DFT results

Crystal	Space group	Functional	Energy of mixing from InAl3P3Sb and InGa3P3Sb in the R3m structure [meV/atom]
Al1 Ga5 In2 P6 Sb2	Pm, #6	GFN1-xTB (tight binding)	-9.635